Calculated properties

bare Cu(111) slab, O atom (bonded to C and Si; one of 3 alike) of intact adsorbed Si(OEt)4, adsorbed at an areal density of 0.67/nm² by PBEsol ΔSCF on r2SCAN+rVV10 geometries (remark: not checked against measurements) -> core-level O 1s binding-energy shift (relative to O bonded to C and Si in gaseous Si(OEt)4, after adding the adsorbate-free surface's work function) -0.08 eV
monoclinic ZrO<sub>2</sub> [P2<sub>1</sub>/c], (Al<sub>Zr</sub>–C<sub>O</sub>) defect complex, charge state +1, 3-fold coordinated O site, C1 symmetry by RPBE at r2SCAN's lattice -> mean separation of the defect's carbon atom from 2 neighbouring oxygen atoms 1.467 Å, mean separation of the defect's aluminum atom from 2 neighbouring oxygen atoms 1.880 Å
Ta2C [P-3m1], Ge on C's site by optB86b-vdW on r2SCAN geometries (remark: not checked against measurements) -> dissolution energy of Ge with bulk Ge and diamond as reference states 4.91 eV
Ru [P63/mmc], ordered alloy with Ir on 1 of 16 Ru sites, neutral Ru15Ir cell of symmetry P-6m2 by RPBE -> mean lattice parameter ⟨a⟩ (host-cell basis) 2.736 Å, mean c lattice constant per host cell 4.318 Å
N interstitial near the SiO<sub>2</sub>/Si(001) interface (model 2), 1.3 Å into the Si from interface 1, bonded to 3 Si at charge +1, bonded to 3 Si at charge -1 by DFT (r2SCAN) (remark: one site in one model; includes a wider rearrangement of the stack; the defect moves or rebonds away from this site; the same calculation in HSE06 missed its lab check) -> effective correlation energy U_eff at charge state 0 0.01 eV
amorphous InGaZnO4 (cooled at 270 K/ps), hydroxyl's O at interstitial H (charge +1) by HSE06 ΔSCF on r2SCAN geometries (remark: a learned potential made the glass; some sites include a lasting rearrangement of the glass) -> site-to-site variation (1σ) in the O 1s core-level shift across 36 sites 0.48 eV
amorphous Ga-Zn-O with Ga:Zn = 1:1, Zn atom (neighbours O at 1.92, 2.11 and 2.14 Å; H at 1.57 Å; nearest metal Ga at 2.85 Å; 1.57 Å from the defect) at an O vacancy holding one H (charge -1; as H on metal; the missing O was bonded to 1 Ga and 2 Zn; nearest metals Zn at 1.5 Å, Zn at 2.1 Å, Ga at 2.7 Å, Ga at 2.9 Å and Ga at 3.4 Å) by LAK on r2SCAN geometries (remark: such values missed their lab check; a learned potential made the glass; metals trap two of the electrons) -> nuclear quadrupole coupling constant C_Q of ⁶⁷Zn -31.9 MHz, η<sub>Q</sub> 0.67
surface dissociation step N(CH<sub>3</sub>)<sub>2</sub>* + * → CH<sub>3</sub>NCH<sub>2</sub>* + H* on Co/Si-terminated CoSi<sub>2</sub>(110) by harmonic transition-state theory on RPBE//rev-vdW-DF2 -> log10 of the rate constant of the forward reaction in s⁻¹ at 200 °C 1.3, log10 of the rate constant of the forward reaction in s⁻¹ at 300 °C 3.2, log10 of the rate constant of the forward reaction in s⁻¹ at 400 °C 4.6, common logarithm of the rate constant of the back reaction in s⁻¹ per site, at 300 °C and unit coverages 2.9
dangling bond on a silicon atom with two Si and one O nearest neighbors, in the vicinity of the HfSiO<sub>4</sub>/Si(001) interface, 0.6 Å into the Si from interface 2, the lower (001) face of Si against HfSiO4, total charge 0, reaction: Si-Cl + H2O → Si-OH + HCl by hybrid DFT (HSE06) (remark: one path at one site in one model; not checked against measurements) -> E<sub>FS</sub> relative to isolated neutral passivated site + H<sub>2</sub>O(g) 0.74 eV
amorphous Ga-Zn-O with Ga:Zn = 1:2, Zn atom (bonded to 4 O; 3.79 Å from the defect) at interstitial H (charge -1; as a hydroxyl; nearest metals Zn at 2.4 Å, Zn at 2.4 Å, Zn at 2.4 Å, Zn at 2.7 Å and Ga at 2.9 Å) by LAK on r2SCAN geometries (remark: such values missed their lab check; a learned potential made the glass; it may ionize in a larger cell; metals trap two of the electrons, and in HSE06 such forms are almost never as stable as charge +1; includes a lasting rearrangement of the glass) -> nuclear quadrupole coupling constant C_Q of ⁶⁷Zn -10.6 MHz
rutile (TiO<sub>2</sub>), (Ga<sub>Ti</sub>–V<sub>O</sub>) defect complex, charge +2, spin 1/2, about C1 symmetry, nucleus: Ti with 6 O at 1.90 to 2.01 Å, 4.44 Å from the atom with the most spin by r2SCAN on HSE06 geometries (remark: in a test radical the isotropic part was over 25% off the all-electron value) -> isotropic HFCC of titanium-47 -0.89 MHz, axial component of the ⁴⁷Ti hyperfine tensor, (A∥ − a<sub>iso</sub>)/2 -0.18 MHz
aqueous [Ta(C2O4)3(H2O)2]⁻, dodecahedral, singlet, ligand bound by 6 carboxyl O; ligand, in any protonation state: oxalate by B3LYP-D4/C-PCM with no outer waters -> oxygen–hydrogen bond length for the most positive hydrogen 0.973 Å, zero-point energy (ZPE) 346.1 kJ/mol, tantalum coordination number (CN) 8
H<sub>2</sub> adsorbed on Si-terminated PtSi(011) (axes b < a < c) precovered with 15.8 Si per nm², slab cell with a surface area of 1.58 nm² by r2SCAN+rVV10//rev-vdW-DF2 (remark: the same calculation in rev-vdW-DF2 missed its lab check on clean surfaces; the search may have missed a lower arrangement of the layer) -> E<sub>ads</sub> (negative if bound) -0.06 eV
In on W's site in amorphous W50Si20N30, mean over sites by RPBE on r2SCAN geometries (remark: not checked against measurements; a learned potential made the glass; the glass settled further at some sites) -> energy of substitution with In and W chemical potentials taken from the bulk elements 2.08 eV
α-cristobalite SiO2(101) with 4.9 Si-CH3 per nm², recoil ejection of Si(CH3) from the surface, centre-of-mass kick of 27.35 eV on Si(CH<sub>3</sub>) along the outward normal, anchored by 3 Si-O bonds, Si 2.42 Å under the highest atom, 1.63 nm² cell, 0 K, one trajectory, fragment defined as the kicked atoms plus attached ligands, excluding any that came off by r2SCAN molecular dynamics -> peak retarding force on the leaving fragment 12.22 eV/Å, fragment rise at F<sub>max</sub> 1.02 Å
I adatom on CH<sub>3</sub>-precovered, Si-terminated TaSi<sub>2</sub>(10-12) (7.9 CH<sub>3</sub> per nm²), slab cell with a surface area of 1.53 nm² by rev-vdW-DF2 (remark: the surface itself rearranges; an adsorbed state may be short-lived; the layer has a lower arrangement that the search missed) -> shortest I-Ta distance (adsorbate I, surface Ta) 2.95 Å, shortest I-Si distance (adsorbate I, surface Si) 3.04 Å